DFT results

crystal; symmetry; system; theory; work function [eV]
VCr2C2; Cmcm; (130) surface, ending in V over C; DFT-r2SCAN; 4.4
LaAlGe (101); I41md, tetragonal; La-terminated, with Al beneath; DFT-r2SCAN; 2.8
Zr2PdH2 (101); I4/mmm, tetragonal; terminated by a half layer of Pd, with H beneath; DFT-r2SCAN; 3.9
TiAl3 (101); I4/mmm, tetragonal; terminated by a half layer of Al, with Al, Ti, Al and Ti beneath; DFT-r2SCAN; 4.4
Sc6Al2N (110); Fm-3m, cubic; terminated by 4 Sc, with Sc2Al2N beneath; DFT-r2SCAN; 3.2
Y2Ni12P7; P-6; (10-10) surface, ending in Ni over P and Y; DFT-r2SCAN; 3.9
CaPdSi (001); P21/c, monoclinic; Si-terminated, with Ca beneath; DFT-r2SCAN; 3.7
Ti2Ge; P-62m; (0001) surface, ending in Ti3Ge over Ti3Ge2; DFT-r2SCAN; 3.2
BaPd2SbP (001); I4/mmm, tetragonal; terminated by a half layer of Ba, with Sb beneath; DFT-r2SCAN; 2.1
half-Heusler ScNiSb (111); -; Sc-terminated, with Ni beneath; DFT-r2SCAN; 3.4
TbPt2Si (010); Pnma, orthorhombic; Pt-terminated, with Pt beneath; DFT-r2SCAN; 4.6
MoAl12; Im-3; (110) surface, ending in half a plane of Al over 2 Al and 2 Al; DFT-r2SCAN; 4.0
ZrAuGa; P-6m2; (10-11) surface, ending in Au over Zr; DFT-r2SCAN; 4.2
CaNiSn2 (100); Cmcm, orthorhombic; CaNiSn2-terminated, with CaNiSn2 beneath; DFT-r2SCAN; 4.0
Ti3Ta3Si4; Amm2; (113) surface, ending in Ti over 2 Si; DFT-r2SCAN; 4.3
CuSn2Sb3 (110); Cc, monoclinic; terminated by a half layer of Sb, with Sn beneath; r2SCAN+rVV10; 4.8
CaYRh2Zn; Imm2; (101) surface, ending in Zn over Y; DFT-r2SCAN; 3.5
BaCu9Ge4; I4/mcm; (001) surface, ending in half a plane of Ba over 2 Cu; DFT-r2SCAN; 2.9
TiMoN2 (001); Pmmn, orthorhombic; Mo-terminated, with 2 N beneath; DFT-r2SCAN; 3.7
Heusler Pd2HfSn (111); -; terminated by a half layer of Sn, with Pd beneath; DFT-r2SCAN; 4.8
NaAg2; Fd-3m; (100) surface, ending in half a plane of Ag over Na; DFT-r2SCAN; 3.5
CrTi2S6 (10-1); C2/m, monoclinic; S-terminated, with S, Ti and S beneath; r2SCAN+rVV10; 6.8
La5Ir4Sn10 (210); P4/mbm, tetragonal; terminated by Sn (out of LaSn2), with IrSn (out of LaIr2Sn2), LaSn, LaSn (out of LaSn2) and Sn beneath; DFT-r2SCAN; 4.4
Zr3GaC; Cmcm; (001) surface, ending in Zr over C; DFT-r2SCAN; 3.5